{"formula": "MoReS2Se2", "sg": "P-6m2, hexagonal", "xc": "rev-vdW-DF2", "density of states within about 0.2 eV of the Fermi level [states/eV per atom]": 0.390}
{"formula": "Mg3CuO4", "sg": "Pm-3m, cubic", "xc": "r²SCAN", "density of states within about 0.2 eV of the Fermi level [states/eV per atom]": 0.164, "shear modulus (Hill average) [GPa]": 115.9, "Young's modulus (Hill average) [GPa]": 286.4, "elastic constant C11 [GPa]": 307.9, "elastic constant C12 [GPa]": 116.7, "elastic constant C44 [GPa]": 131.8}
{"formula": "β-molybdenum monoboride", "case": "P = 2.5 GPa", "xc": "r²SCAN", "density of states within about 0.2 eV of the Fermi level [states/eV per atom]": 0.414, "mean Fermi velocity [10⁵ m/s]": 6.150, "melting point [K]": 2824, "observed": "MoB (β, Cmcm) at ambient pressure: melting point = 2550 °C"}
{"formula": "WGeSi", "sg": "Cmmm, orthorhombic", "xc": "GGA-PBE", "density of states within about 0.2 eV of the Fermi level [states/eV per atom]": 0.196}
{"formula": "ordered Mg0.5Zn0.5Se", "sg": "P4/mmm, tetragonal", "case": "+6.75% [110]/[001] shear strain", "xc": "LDA", "remark": "doubtful", "density of states within about 0.2 eV of the Fermi level [states/eV per atom]": 0.161}
{"formula": "ordered Hf0.5Ti0.5B2", "sg": "P6/mmm, hexagonal", "case": "+3.6% uniaxial deformation along [0001]", "xc": "WC", "density of states within about 0.2 eV of the Fermi level [states/eV per atom]": 0.116, "energy relative to the unstrained cell [meV/atom]": 14.52, "uniaxial stress, positive in tension [GPa]": 14.28}
{"formula": "CuIn", "sg": "P4/mmm", "case": "started as P4/mmm", "xc": "LDA", "density of states within about 0.2 eV of the Fermi level [states/eV per atom]": 0.336, "mean Fermi velocity [10⁵ m/s]": 11.25}
{"formula": "MoMn", "sg": "Cmmm", "case": "+0.5% uniaxial strain along [100]", "xc": "PW91", "density of states within about 0.2 eV of the Fermi level [states/eV per atom]": 0.979, "mean Fermi velocity [10⁵ m/s]": 4.355, "spin polarisation near the Fermi level [%]": 37.87, "largest spin moment on one atom [μB]": 1.552}
{"formula": "TiIrPd2Si4", "sg": "Pm, monoclinic", "case": "ε_biax = -1% in the (001) plane", "xc": "GGA-PBEsol", "density of states within about 0.2 eV of the Fermi level [states/eV per atom]": 0.285, "energy relative to the unstrained cell [meV/atom]": 2.515, "mean in-plane stress, positive in tension [GPa]": -2.801}
{"formula": "WRu", "sg": "P4/mmm, tetragonal", "xc": "LDA", "density of states within about 0.2 eV of the Fermi level [states/eV per atom]": 1.005, "mean Fermi velocity [10⁵ m/s]": 5.937}
{"formula": "Mo2CoNiSi2", "sg": "R-3m, rhombohedral", "case": "ε_biax = +2% in the (0001) plane", "xc": "GGA-PBE", "density of states within about 0.2 eV of the Fermi level [states/eV per atom]": 0.592}
{"formula": "Cs2BaZrS4", "sg": "P-3m1, trigonal", "case": "P = 2 GPa", "xc": "LDA", "density of states within about 0.2 eV of the Fermi level [states/eV per atom]": 0.818}
{"formula": "Zr2VN", "sg": "P63/mmc", "case": "on the lattice of Zr2AlN", "xc": "r²SCAN", "density of states within about 0.2 eV of the Fermi level [states/eV per atom]": 0.571, "spin polarisation near the Fermi level [%]": -8.25, "largest spin moment on one atom [μB]": 1.750}
{"formula": "FeNiB", "sg": "Ima2, orthorhombic", "case": "-2.4% uniaxial deformation along [010]", "xc": "GGA-PBEsol", "density of states within about 0.2 eV of the Fermi level [states/eV per atom]": 0.787, "spin polarisation near the Fermi level [%]": -34.19, "largest spin moment on one atom [μB]": 1.760, "energy relative to the unstrained cell [meV/atom]": 5.150, "uniaxial stress, positive in tension [GPa]": -7.999}
{"formula": "Sn2Si2Ge3C", "sg": "Cm", "case": "-1.5% biaxial strain in the (100) plane", "xc": "GGA-PBE", "density of states within about 0.2 eV of the Fermi level [states/eV per atom]": 0.199, "energy relative to the unstrained cell [meV/atom]": 4.595, "mean in-plane stress, positive in tension [GPa]": -2.269}
{"formula": "HfCoCuAl", "sg": "Pmm2, orthorhombic", "xc": "GGA-PBEsol", "density of states within about 0.2 eV of the Fermi level [states/eV per atom]": 0.677, "mean Fermi velocity [10⁵ m/s]": 3.746}
{"formula": "TiVO4", "sg": "Cmmm, orthorhombic", "xc": "LDA", "remark": "doubtful: the average over energy may be far from the value at the Fermi level itself, and can even change the other way", "density of states within about 0.2 eV of the Fermi level [states/eV per atom]": 0.499}
{"formula": "Pt2Si", "sg": "I4/mmm", "case": "+1.2% uniaxial strain along [100]", "xc": "GGA-PBE", "density of states within about 0.2 eV of the Fermi level [states/eV per atom]": 0.257, "mean Fermi velocity [10⁵ m/s]": 10.26}
{"formula": "TaMoS4", "sg": "P-6m2", "case": "+2.4% biaxial strain in the (0001) plane, other dimensions held", "xc": "LDA", "density of states within about 0.2 eV of the Fermi level [states/eV per atom]": 0.410}
{"formula": "Li2CdSn", "sg": "P-6m2, hexagonal", "xc": "r²SCAN", "density of states within about 0.2 eV of the Fermi level [states/eV per atom]": 0.449, "mean Fermi velocity [10⁵ m/s]": 9.129}
{"formula": "TiWRu2", "sg": "P4/mmm, tetragonal", "xc": "r²SCAN", "density of states within about 0.2 eV of the Fermi level [states/eV per atom]": 0.647, "mean Fermi velocity [10⁵ m/s]": 4.904}
{"formula": "cupric selenide", "sg": "P4/nmm, tetragonal", "case": "-2.25% uniaxial deformation along [100]", "xc": "PBE+D3(BJ)", "density of states within about 0.2 eV of the Fermi level [states/eV per atom]": 0.666, "mean Fermi velocity [10⁵ m/s]": 4.780, "energy relative to the unstrained cell [meV/atom]": 2.035, "uniaxial stress, positive in tension [GPa]": -1.384}
{"formula": "AgBSe2", "sg": "Cm, monoclinic", "case": "P = 5 GPa", "xc": "PBE+D3", "density of states within about 0.2 eV of the Fermi level [states/eV per atom]": 0.353, "mean Fermi velocity [10⁵ m/s]": 4.040}
{"formula": "ordered In0.75Ga0.25Bi", "sg": "Pmm2, orthorhombic", "case": "ε_biax = +1.2% in the (100) plane", "xc": "GGA-PBEsol", "density of states within about 0.2 eV of the Fermi level [states/eV per atom]": 0.276, "energy relative to the unstrained cell [meV/atom]": 0.685, "mean in-plane stress, positive in tension [GPa]": 0.405}
{"formula": "BaMn2SnO6", "sg": "P4/mmm, tetragonal", "xc": "GGA-PBEsol", "density of states within about 0.2 eV of the Fermi level [states/eV per atom]": 0.230, "spin polarisation near the Fermi level [%]": 84.64, "largest spin moment on one atom [μB]": 2.881}
{"formula": "Heusler MnNi2Ge", "sg": "Fm-3m", "case": "+3% uniaxial strain along [001]", "xc": "GGA-PBE", "density of states within about 0.2 eV of the Fermi level [states/eV per atom]": 0.671, "mean Fermi velocity [10⁵ m/s]": 3.935, "spin polarisation near the Fermi level [%]": -25.74, "largest spin moment on one atom [μB]": 3.260}
{"formula": "Al2Rh", "sg": "P4/mmm", "xc": "SCAN", "density of states within about 0.2 eV of the Fermi level [states/eV per atom]": 0.392, "mean Fermi velocity [10⁵ m/s]": 7.755}
{"formula": "TiMoN2", "sg": "P-3m1, trigonal", "case": "cell parameters taken from ZrMoN2", "xc": "PBEsol+SOC", "remark": "doubtful", "density of states within about 0.2 eV of the Fermi level [states/eV per atom]": 0.314}
{"formula": "PbZnO2", "sg": "R-3m, rhombohedral", "xc": "LDA", "remark": "doubtful", "density of states within about 0.2 eV of the Fermi level [states/eV per atom]": 0.035}
{"formula": "SrMnSi", "sg": "P4/nmm, tetragonal", "case": "cell parameters taken from CaMnSi", "xc": "r²SCAN", "density of states within about 0.2 eV of the Fermi level [states/eV per atom]": 0.820, "spin polarisation near the Fermi level [%]": -50.58, "largest spin moment on one atom [μB]": 2.419}
{"formula": "ordered P2S1.5Se1.5", "sg": "Cm, monoclinic", "case": "ε_biax = -1.2% in the (001) plane", "xc": "RPBE+D3", "remark": "doubtful", "density of states within about 0.2 eV of the Fermi level [states/eV per atom]": 0.081}
{"formula": "As2GaAlN4", "sg": "P3m1, trigonal", "case": "cell parameters taken from In2GaAlN4", "xc": "GGA-PBE", "density of states within about 0.2 eV of the Fermi level [states/eV per atom]": 0.257, "elastic constant C11 [GPa]": 175.5, "elastic constant C12 [GPa]": 107.8, "elastic constant C13 [GPa]": 45.31, "elastic constant C33 [GPa]": 100.5, "elastic constant C44 [GPa]": -45.40}